Computed values

yttrium cobalt silicide (Y<sub>2</sub>Co<sub>3</sub>Si<sub>5</sub>) in C2/c, no. 15 by r2SCAN → B<sub>0</sub> 148 GPa
Mg7FeSi4O16 in P-1 by r2SCAN+U → B<sub>0</sub> 133 GPa
Ca-In compound Ca<sub>2</sub>In in Pnma, no. 62 by r2SCAN → B<sub>0</sub> 30 GPa
Pt6GaSn in I-42m by r2SCAN → B<sub>0</sub> 220 GPa
yttrium platinum telluride (Y<sub>5</sub>PtTe<sub>4</sub>) in I4/mmm, no. 139 by r2SCAN+rVV10 → B<sub>0</sub> 69 GPa
Ta-W compound Ta<sub>4</sub>W<sub>5</sub> in P-3m1, no. 164 by r2SCAN → B<sub>0</sub> 264 GPa
Sr5GeSb2 in Pnma by r2SCAN+rVV10 → B<sub>0</sub> 30 GPa
La<sub>2</sub>AsSe in R-3m, no. 166 by r2SCAN+rVV10 → B<sub>0</sub> 73 GPa
BaTa(PO<sub>4</sub>)<sub>2</sub> in C2/m, no. 12 by r2SCAN → B<sub>0</sub> 66 GPa
C17H17NO4Zn in C2 by r2SCAN+rVV10 → B<sub>0</sub> 12 GPa
calcium nickel oxide (CaNi<sub>2</sub>O<sub>4</sub>) in P-1, no. 2 by r2SCAN+U → B<sub>0</sub> 120 GPa
Sr-Au-Sn compound Sr<sub>12</sub>Au<sub>6</sub>Sn in Im-3, no. 204 by r2SCAN → B<sub>0</sub> 24 GPa